- BaSrAuSb (P4/nmm), carriers: holes: PBEsol, with HSE06's band energies (remark: not converged) μh along c (tetragonal, trigonal or hexagonal) 74 cm² V⁻¹ s⁻¹
- zirconium germanate (ZrGeO4) (I41/a, #88): r²SCAN theoretical E_gap 4.60 eV
- Hg3Ta4O12 (R3, #146): r²SCAN K0 106 GPa
- HgCd3Sb3As2P3 (P1): AMSET without the carriers' screening of phonons (r2SCAN's bands fitted to HSE06's, with spin-orbit coupling) Seebeck coefficient calculated with AMSET at 600 K and an electron concentration of 10¹⁹ cm⁻³ -285 uV/K, 1/τ_POP (electrons, pure crystal, 600 K) 59.5 per ps
- orthorhombic BaBr2 (Pnma): r²SCAN net spin moment 0.00 μB per atom
- barium hexafluoropalladate (BaPdF6) (R-3m, #166): r²SCAN net spin moment 0.00 μB per atom
- rhenium disilicide (ReSi2) (P6222, #180): r²SCAN E_f -0.05 eV atom⁻¹; vs measured: ReSi2 (phase not stated): formation enthalpy = -90.3 kJ/mol, or -0.312 eV/atom (298 K)
- lithium vanadium oxyfluoride (Li2VO2F) (P-3m1, #164), temperature: 300: r2SCAN+U four-phonon contribution to the total scattering rate of heat-carrying phonons at 300 K (BTE, r2SCAN+U) 14.9 %, thermal-conductivity-weighted median phonon mean free path Λ50 at 300 K (Boltzmann transport, r2SCAN with Hubbard U) 9.8 nm
- Tb11CdCoGe8Si3O40F2 (P-3m1, #164): r²SCAN E_f -2.85 eV atom⁻¹
- Pt4Ge3Sb2Te3 (R3, #146): r2SCAN+rVV10 V/N 21.1 Å³ per atom
- ordered TaGe0.5Si1.5(110) slab (P4mm, #99): r²SCAN electron work function 4.39 eV
- MoTc6Co (P-6m2, #187): r²SCAN V/N 13.9 Å³ per atom